## monoclinic HNaO4Sc2 (P2_1/m, no. 11)
r2SCAN results
heat of formation: -2.94 eV/atom